Tl3SeO4F (I4/mcm), +2.4% strain applied along the [001] axis | r2SCAN meta-GGA | hole mass (harmonic mean over directions) 0.862 m_e | energy relative to the unstrained cell 0.820 meV/atom | uniaxial stress, positive in tension 0.684 GPa
Hf2SnSSe5 (P3m1) | PET-OMAD-S+D3(BJ) (machine-learned potential) | bulk modulus 44 GPa
post-perovskite iron sesquioxide, under biaxial strain of +1.2% in the (010) plane | DFT (PBEsol) | net moment 1.20 μB per atom [experimental value: unstrained Fe2O3 (γ, spinel, Fd-3m): saturation moment per atom 0.46 μB]
Zr3TaSn2 (P-3m1) | HSE06 hybrid DFT (remark: doubtful: it includes the strain energy of another functional's geometry) | energy of formation -0.40 eV per atom
InPd2 (Pnma) | DFT-LDA | density of states within about 0.4 eV of the Fermi level 0.404 states/eV per atom
AgCo4Ti3 (P3m1) | DFT (PBEsol) | energy of formation 0.15 eV per atom
WTlCl6 (F-43m) | DFT (PBEsol) | Poisson's ratio (Hill average) 0.338 | longitudinal speed of sound in a polycrystal 2.077 km/s | transverse speed of sound in a polycrystal 1.029 km/s | elastic Debye temperature 113.1 K
K2Se5 (C2/m) | DFT-LDA (remark: doubtful: the gap is so narrow that the bands may be crossed or inverted) | theoretical band gap 0.11 eV
Al3PtTi2 (P63/mmc), under biaxial strain of +2% in the (0001) plane | MS-B86bl (remark: doubtful) | net moment 0.42 μB per atom
Cu2OCl2 (Fddd) | r2SCAN meta-GGA | density of states within about 0.2 eV of the Fermi level 0.778 states/eV per atom
Mg2GaZr (I4/mmm) | PET-OMAD-S (machine-learned potential) (remark: without LO-TO splitting) | top optical phonon 300 cm⁻¹
CsCl-type caesium bromide (Pm-3m), under biaxial strain of -0.8% in the (110) plane | HSE06 hybrid DFT | density 4.307 g/cm³ | mean distance to the nearest neighbour 3.746 Å | shortest distance from Cs to its first shell of neighbours 3.746 Å | longest distance from Cs to its first shell of neighbours 3.781 Å | strain normal to the (110) plane 0.598 % [experimental value: unstrained CsBr (cubic, Pm-3m): density 4.44 g/cm³]
Al2FeTa6 (P-62m) | vdW-DF2 | density of states within about 0.2 eV of the Fermi level 0.668 states/eV per atom
V3CAs (Cmcm) | DFT (PBEsol) | bulk modulus 209 GPa
Cs2GeClBr3 (Immm), under biaxial strain of -3% in the (001) plane | r2SCAN meta-GGA | volume 35.9 Å³ per atom
AlCo4Fe2Si (P4/nmm) | SevenNet-l3i5 (machine-learned potential) | energy of formation -0.41 eV per atom
BiSrCs (P4/nmm) | DFT (PBEsol) | shear modulus (Hill average) 7.36 GPa | Young's modulus (Hill average) 18.93 GPa | elastic constant C11 28.40 GPa | elastic constant C12 4.85 GPa | elastic constant C13 10.54 GPa
InAl4N2P3 (R3m), -1% biaxial strain in the (0001) plane | B1WC | theoretical smallest direct gap 0.613 eV
Pb3Te4 (R-3m) | rev-vdW-DF2 | volume 34.3 Å³ per atom
AlTiO3 (Pnma) | DFT (PBEsol) | net moment 0.20 μB per atom
Li6Cu2In (Immm) | r²SCAN+rVV10 (remark: doubtful: it includes the strain energy of another functional's geometry) | energy of formation -0.06 eV per atom
Al3Se2 (R-3m) | DFT-LDA | density of states within about 0.2 eV of the Fermi level 0.322 states/eV per atom
In5AsSb4 (R-3m) | PET-MAD-S 1.6 (machine-learned potential) | elastic constant C44 37.99 GPa | Poisson's ratio (Hill average) 0.288 | longitudinal speed of sound in a polycrystal 3.537 km/s | transverse speed of sound in a polycrystal 1.928 km/s | elastic Debye temperature 213.3 K
lanthanum monoantimonide (LaSb) (Pm-3m), lattice parameters set to LaAs values | r2SCAN meta-GGA | density of states within about 0.2 eV of the Fermi level 0.631 states/eV per atom | mean Fermi velocity 3.993 10⁵ m/s
Al4CdP4S (R3m) | HSE06 hybrid DFT | theoretical smallest direct gap 3.277 eV
AlIn5N3P3 (P3m1) | PET-OMAD-S (machine-learned potential) | elastic constant C44 29.80 GPa | Poisson's ratio (Hill average) 0.323 | Vickers hardness (empirical estimate) 5.465 GPa | longitudinal speed of sound in a polycrystal 5.119 km/s | transverse speed of sound in a polycrystal 2.617 km/s | elastic Debye temperature 325.6 K
MnIr (P4/mmm), shear strain of +1.2% between the [110] and [001] directions | HSE06 hybrid DFT | net moment 0.19 μB per atom
Sb2S3 (R-3c) | r2SCAN meta-GGA (remark: doubtful: it relaxed to a cell whose proportions differ from the given one's by over 8%) | elastic constant C11 7.45 GPa | elastic constant C12 23.40 GPa | elastic constant C13 9.74 GPa | elastic constant C33 16.04 GPa | elastic constant C44 3.69 GPa
CClN (I4mm), under an applied pressure of 6 GPa | HSE06+D3 | theoretical band gap 5.66 eV
Al7N2P5 (I-4m2), lattice parameters set to Ga7N2P5 values | r2SCAN meta-GGA (remark: doubtful) | hole mass (harmonic mean over directions) 0.400 m_e
TbMnSb2 (P4/nmm), -1.2% biaxial strain in the (001) plane | PET-OMat-S (machine-learned potential) | energy relative to the unstrained cell 2.415 meV/atom | mean in-plane stress, positive in tension -1.388 GPa
ordered TiP0.5Sb0.5 (P63/mmc) | PBEsol+DMFT | theoretical band gap 0.00 eV